DFT-r2SCAN run on MgO [Fm-3m] finished: reaction energy for sulfidation by H2S = 0.38 eV per H₂S